At the r2SCAN level, Fr2AmTe3O12 in No. 166 shows a Te 5p PDOS per atom integrated over occupied states of 1.3, a centroid of the occupied Te 5p PDOS (E_VBM = 0) of -6.40 eV, an O 2p PDOS per atom integrated over occupied states of 5.0 and a centroid of the occupied O 2p PDOS (E_VBM = 0) of -3.07 eV.
According to r2SCAN+rVV10, Sr2LaSb2 in No. 164 has a Re(ε) at 633 nm of 13 and an imaginary permittivity ε″ at 633 nm of 7.0.
At the r2SCAN+rVV10 level, Cs3PaSe3 in No. 12 shows a μ_0M_s of 0.040 T.
At the r2SCAN level, Cu(SO2)2(PF6)2 in No. 43 shows an O 2p PDOS per atom integrated over occupied states of 4.7, a centroid of the occupied O 2p PDOS (E_VBM = 0) of -3.66 eV, a F 2p PDOS per atom integrated over occupied states of 5.6 and a centroid of the occupied F 2p PDOS (E_VBM = 0) of -3.54 eV.